First-principles data

LaCsTe₂(112̄0) surface (#166), 9.4 Å film / HSE / γ_surf 0.4 J/m²
Ti₂HfN₂(100) surface (#71), 6.2 Å film / r2SCAN+D3(BJ)-ATM+SOC (remark: doubtful: it includes the strain energy of another functional's geometry) / γ_surf 3.2 J/m²
BiSn₅Se₆(010) surface (#12), 6.2 Å film / r2SCAN+SOC (remark: doubtful: it includes the strain energy of another functional's geometry) / γ_surf 0.4 J/m²
InZr₅(010) surface (#65), 6.8 Å film / HISS (remark: doubtful: it includes the strain energy of another functional's geometry) / γ_surf 2.0 J/m²
ordered LaSe₀.₈S₀.₂(100) surface (#139), 4.2 Å film / GGA-PBEsol / γ_surf 1.0 J/m²
Ni₂Ti₄P₃(010) surface (#38), 10.7 Å film / MACE-MPA-0 (machine-learned potential) / γ_surf 2.0 J/m²
Sr₂N₂F(010) surface (#15), 6.3 Å film / GGA-PBEsol / γ_surf 0.8 J/m²
BaScAs (P4/nmm), (101) surface, 11.9 Å film / GGA-PBEsol / γ_surf 0.9 J/m²
Mo₂VTiN₄(112̄0) surface (#187), 4.2 Å film / HSE (remark: doubtful: it includes the strain energy of another functional's geometry) / γ_surf 2.8 J/m²
Al₃Ga₂RuSc₃(101̄0) surface (#189), 22.9 Å film / HSE (remark: doubtful: it includes the strain energy of another functional's geometry) / γ_surf 1.7 J/m²
GaNi₂V(100) surface (#139), 5.9 Å film / HSE (remark: doubtful: it includes the strain energy of another functional's geometry) / γ_surf 2.2 J/m²
MoNb₅(010) surface (#65), 20.5 Å film / LDA (VWN) (remark: doubtful: it includes the strain energy of another functional's geometry) / γ_surf 2.5 J/m²
CaWO4 (P2/c), (010) surface, 11.5 Å film / GGA-PBEsol / γ_surf 0.4 J/m²
GaZnAu₄Sc₂(101̄0) surface (#166), 5.3 Å film / PET-OMAD-S (machine-learned potential) / γ_surf 1.0 J/m²
Cr₂WV(110) surface (#225), 8.3 Å film / r²SCAN / γ_surf 3.4 J/m²
Au5Zn4Al (P4/mmm), (110) surface, 6.7 Å film / WC (remark: doubtful: it includes the strain energy of another functional's geometry) / γ_surf 1.3 J/m²